{"compound": "Mo3ReS10W", "space_group": "Cm", "system": "two-dimensional (2D) nanosheet, number of layers: 2", "method": "r2SCAN+D3(BJ)", "mean nearest-neighbour distance [Å]": 2.392, "thickness d from the bottommost to the topmost atom [Å]": 9.226, "mean layer spacing [Å]": 6.126}
{"compound": "FeLa2MgO6", "space_group": "R-3", "system": "neutral O vacancy defect (Vac(O)), 40-site supercell", "method": "r2SCAN", "maximum change in position of a host atom [Å]": 0.404}
{"compound": "Rh3W", "space_group": "P63/mmc", "system": "Rh-site Cr (Cr(Rh)), 1/18 substitution", "method": "r2SCAN", "substitutional energy [eV]": 0.73}
{"compound": "GeHf", "system": "(001) slab, thickness t ≈ 10 Å", "method": "LDA", "E_vac − E_F [eV]": 3.87}
{"compound": "Sr10Si10O", "space_group": "C2/m", "system": "Ca substituting for Sr (14-fold site), 1 in 20", "method": "HSE06", "N(E) within ~0.4 eV of E_F [states/eV per atom]": 0.239}
{"compound": "Pb7Se5Te2", "space_group": "C2/m", "system": "Pb-site Ga (Ga(Pb)) (site 1 of 4), 1/21 substitution", "method": "r2SCAN", "remark": "doubtful: this method may have relaxed the cell to another structure than the given one", "substitutional energy [eV]": 1.31}
{"compound": "BaNi3Zn2", "space_group": "P6/mmm", "system": "neutral Zn vacancy defect (Vac(Zn)), 36-site supercell", "method": "MS-PBEl", "N(E) within ~0.4 eV of E_F [states/eV per atom]": 0.536}
{"compound": "B2FeInO6", "space_group": "R-3", "system": "In-site Al (Al(In)), 1/4 substitution", "method": "r2SCAN", "remark": "not the ground state", "substitutional energy [eV]": -2.76}
{"compound": "CoMg4", "space_group": "Pm-3m", "method": "LAK", "volume per atom [Å³/atom]": 22.1}
{"compound": "CSSc6Zn2", "space_group": "C2/m", "method": "PBEsol", "enthalpy of formation [eV atom⁻¹]": -0.69}
{"compound": "lutetium(III) telluride (Lu2Te3)", "space_group": "R-3", "system": "(11-20) surface, 11.0 Å thick layer", "method": "PBEsol", "conduction band minimum below the vacuum level [eV]": 4.64}
{"compound": "Ga3In3S8", "space_group": "Imm2", "system": "neutral S vacancy defect (Vac(S)) (site 2 of 4), 28-site supercell", "method": "r2SCAN", "N(E) within ~0.4 eV of E_F [states/eV per atom]": 0.191}